Simulation summary

Ti2CN(010) surface (Pmmn, #59), 8.5 Å film by DFT (PBEsol) → average nearest-neighbor distance 2.054 Å, separation of the film's two opposite outermost atomic planes 6.475 Å, min. internuclear distance 1.963 Å
zirconium titanium carbide (Zr4TiC5) (C2/m, #12), (100) slab, 4.7 Å film by DFT (PBE) → average nearest-neighbor distance 2.132 Å, separation of the film's two opposite outermost atomic planes 3.349 Å, min. internuclear distance 2.069 Å
bismuth indium telluride (BiInTe3) (C2/m, #12), atomically thin sheet, 2 layers by PBE+D3(BJ) (remark: doubtful: the cells may differ in a second way, such as a distortion that only some of them made, so their differences needn't come from the stated change) → average nearest-neighbor distance 2.957 Å, thickness between the outermost atoms 17.61 Å, mean layer spacing 10.01 Å
aluminum gallium telluride (AlGa3Te4), atomically thin sheet by r2SCAN meta-GGA → average nearest-neighbor distance 2.555 Å, thickness between the outermost atoms 3.574 Å, a 5.420 Å, unit cell dimension b 7.928 Å, average distance from Al to its 4 nearest neighbors 2.611 Å, average distance from Ga to its 4 nearest neighbors 2.640 Å